[r²SCAN] hexagonal Rb₃Sb: theoretical Kane energy parameter of the lowest vertical band-to-band transition = 1.30 eV, theoretical absorption onset offset E_onset − Eg = 0.27 eV
[r2SCAN+rVV10] hexagonal RbCuSe (#194): theoretical Kane energy parameter of the lowest vertical band-to-band transition = 3.33 eV
[r2SCAN+rVV10] orthorhombic Na₂AuAs (#63): theoretical Kane energy parameter of the lowest vertical band-to-band transition = 0.73 eV, theoretical absorption onset offset E_onset − Eg = 0.32 eV
[r²SCAN] tetragonal Ba₃In₂O₆ (#139): theoretical Kane energy parameter of the lowest vertical band-to-band transition = 3.43 eV
[r²SCAN] β-GaSe: theoretical Kane energy parameter of the lowest vertical band-to-band transition = 2.98 eV, theoretical absorption onset offset E_onset − Eg = 0.79 eV
[r2SCAN+rVV10] triclinic CsBrCl₄ (#2): theoretical Kane energy parameter of the lowest vertical band-to-band transition = 0.00 eV
[r2SCAN+rVV10] hexagonal K₂SrP₆ (#191): theoretical Kane energy parameter of the lowest vertical band-to-band transition = 0.01 eV
[r2SCAN+D4] 1T'''-MoS₂ (#157): theoretical Kane energy parameter of the lowest vertical band-to-band transition = 0.00 eV, theoretical absorption onset offset E_onset − Eg = 0.18 eV
[r²SCAN] triclinic NbOBr₂ (#2), gap: HSE06, wavelength: 589, thickness: 500: theoretical Kane energy parameter of the lowest vertical band-to-band transition = 0.05 eV
[r2SCAN+rVV10] Hg3Zn2(PO4)2 (P21/c): theoretical Kane energy parameter of the lowest vertical band-to-band transition = 3.34 eV
[r²SCAN] beta-NaFeO2-type ZnGeN₂: theoretical Kane energy parameter of the lowest vertical band-to-band transition = 3.13 eV
[r²SCAN] orthorhombic BaSbS₂I (#63): theoretical Kane energy parameter of the lowest vertical band-to-band transition = 0.00 eV
[r²SCAN] pseudobrookite MgTi₂O₅: theoretical Kane energy parameter of the lowest vertical band-to-band transition = 0.00 eV
[r2SCAN+rVV10] rhombohedral Li₄SrAs₂ (#166): theoretical Kane energy parameter of the lowest vertical band-to-band transition = 1.48 eV, theoretical absorption onset offset E_onset − Eg = 1.02 eV
[r²SCAN] orthorhombic BaHgSe₂ (#36): theoretical Kane energy parameter of the lowest vertical band-to-band transition = 1.83 eV, theoretical absorption onset offset E_onset − Eg = 0.03 eV
[r2SCAN+rVV10] K2PdCl4 (P4/mmm): theoretical Kane energy parameter of the lowest vertical band-to-band transition = 0.00 eV
[r²SCAN] orthorhombic RbNbSeS₂ (#36), gap: HSE06, wavelength: 589, thickness: 500: theoretical Kane energy parameter of the lowest vertical band-to-band transition = 0.00 eV
[r2SCAN+rVV10] Mg2P2Se6 (R-3): theoretical Kane energy parameter of the lowest vertical band-to-band transition = 0.00 eV
[r²SCAN] orthorhombic Na₂SbH (#63): theoretical Kane energy parameter of the lowest vertical band-to-band transition = 2.72 eV, theoretical absorption onset offset E_onset − Eg = 0.35 eV
[r²SCAN] Ta2Ni3Se8 (Pbam): theoretical Kane energy parameter of the lowest vertical band-to-band transition = 0.00 eV
[r2SCAN+rVV10] triclinic Hg₃Nb₂O₂F₈ (#1): theoretical Kane energy parameter of the lowest vertical band-to-band transition = 3.41 eV
[r²SCAN] tetragonal SrSnSeS (#99), gap: own, wavelength: 589, thickness: 500: theoretical Kane energy parameter of the lowest vertical band-to-band transition = 2.35 eV
[r2SCAN+rVV10] orthorhombic Ba₂CdTe₃ (#62): theoretical Kane energy parameter of the lowest vertical band-to-band transition = 0.00 eV
[r2SCAN+rVV10] SbSI (P3m1): theoretical Kane energy parameter of the lowest vertical band-to-band transition = 1.93 eV, theoretical absorption onset offset E_onset − Eg = 0.01 eV
[r²SCAN] monoclinic Ba₂(O₂)F₂ (#12): theoretical Kane energy parameter of the lowest vertical band-to-band transition = 0.00 eV
[GGA-PBEsol] tetragonal AgHfF₅ (#82), gap: HSE06, wavelength: 589, thickness: 500: theoretical Kane energy parameter of the lowest vertical band-to-band transition = 0.01 eV
[r²SCAN] monoclinic Ga₄Se₃S (#6): theoretical Kane energy parameter of the lowest vertical band-to-band transition = 0.82 eV, theoretical absorption onset offset E_onset − Eg = 0.68 eV
[r²SCAN] vacancy-ordered double perovskite Rb₂PdBr₆: theoretical Kane energy parameter of the lowest vertical band-to-band transition = 0.00 eV
[r²SCAN] hexagonal InS (#194): theoretical Kane energy parameter of the lowest vertical band-to-band transition = 2.43 eV, theoretical absorption onset offset E_onset − Eg = 0.15 eV
[r2SCAN+rVV10] orthorhombic Li₂TiS₃ (#70), gap: G0W0, wavelength: 589, thickness: 500: theoretical Kane energy parameter of the lowest vertical band-to-band transition = 0.00 eV
[r²SCAN] orthorhombic RbNbB₂O₆ (#31): theoretical Kane energy parameter of the lowest vertical band-to-band transition = 0.01 eV
[r2SCAN+rVV10] trigonal Li₄CaSn₄Te₇ (#164): theoretical Kane energy parameter of the lowest vertical band-to-band transition = 0.47 eV